Computed values

crystal  symmetry  case  method  remark  result
Bi3Lu3NiPt2  Imm2  -  GGA-PBEsol  -  formation energy -0.91 eV per atom
PdNi  P-6m2  neutral Ni vacancy, 36-atom cell, Ni-rich  SCAN  doubtful: it includes the strain energy of another functional's geometry  defect formation energy -0.43 eV
C15 Co2Ti  -  substitutional palladium impurity at the cobalt site (Pd_Co), substitution level 1/16  GGA-PBEsol  -  a 6.600 Å; average distance from the dopant site to its 6 nearest neighbors 2.418 Å; per-atom volume change ΔV/V_0 2.162 %
AsSbSnZn  R3m  neutral vacant arsenic site (Va_As), supercell of 28 atoms  PBE+D3(BJ)  -  electronic DOS in a window of about ±0.4 eV centered on the Fermi energy 0.142 states/eV per atom
Cd2NF  R-3m  (11-20) surface, 3.5 Å film  PET-MAD-S 1.6 (machine-learned potential)  -  specific surface energy 0.94 J m⁻²
Ga3Al2As4Sb  Imm2  (010) surface, 8.3 Å film  GGA-PBEsol  -  valence band maximum below the vacuum level 4.79 eV
ordered Cd0.75Zn0.25Se  Pmm2  -  LDA  -  formation energy -0.56 eV per atom
ordered TaW0.5Mo0.5Si4  Cmm2  -  r²SCAN  -  average volume per atom 14.0 Å³/atom
Heusler Au2InLu(110) slab  -  film 9.8 angstroms in thickness  GGA-PBE  -  average distance from each atom to its closest neighbor 2.970 Å; separation of the film's two opposite outermost atomic planes 7.617 Å; shortest interatomic distance d_min 2.945 Å
ordered LiTa0.5Nb0.5O3  R3  -  GGA-PBE  -  mixing energy relative to LiTaO3 and LiNbO3 in the R3c structure 2.263 meV per atom
PS3Zn  C2/m  2D sheet, 3L  r2SCAN+D3(BJ)  -  CBM depth below vacuum 3.64 eV
Sb4SeTe5  P-1  -  rev-vdW-DF2  -  a 4.271 Å; cell length b 7.392 Å; lattice constant c 10.37 Å